crystal; theory; remark; result
P21 Te2O5(10-1) on R-3c Al2O3(0001); r2SCAN+rVV10 with HSE06 band edges; -; "VBM of Te2O5 relative to Al2O3 -0.235 eV; CBM of Te2O5 relative to Al2O3 -5.10 eV"
Fm-3m CaF2(110) on R-3m Bi2Te2Se(0001), fit 2; r2SCAN+rVV10 with HSE06 band edges; -; "VBM of CaF2 relative to Bi2Te2Se -3.32 eV; CBM of CaF2 relative to Bi2Te2Se 5.87 eV"
film of cadmium diarsenide (100) on iron disilicide (010); r2SCAN+rVV10 with HSE06 band edges; -; "VBM of CdAs2 relative to FeSi2 -0.521 eV; CBM of CdAs2 relative to FeSi2 -1.23 eV"
Fd-3m Si(110) on I4/mmm Ba4Sb2O(001), fit 2; r2SCAN+rVV10 with HSE06 band edges; -; "VBM of Si relative to Ba4Sb2O 0.463 eV; CBM of Si relative to Ba4Sb2O 0.623 eV"
film of lanthanum tantalate (001) on La3TaO7(001); r2SCAN+rVV10 with HSE06 band edges; -; "VBM of LaTaO4 relative to La3TaO7 -0.558 eV; CBM of LaTaO4 relative to La3TaO7 -0.487 eV"
film of boron phosphide (110) on cubic cadmium selenide (110), lattice match 2; r2SCAN+rVV10 with HSE06 band edges; -; "VBM of BP relative to CdSe 1.50 eV; CBM of BP relative to CdSe 2.06 eV"
film of magnesium bromide (0001) on BaPdS2(110), lattice match 2; r2SCAN+rVV10 with HSE06 band edges; -; "VBM of MgBr2 relative to BaPdS2 -3.80 eV; CBM of MgBr2 relative to BaPdS2 0.455 eV"
R-3m TlErS2(0001) on Pmn21 Ag3AsS4(010); r2SCAN+rVV10 with HSE06 band edges; 4f levels left out; "VBM of TlErS2 relative to Ag3AsS4 1.32 eV; CBM of TlErS2 relative to Ag3AsS4 1.55 eV"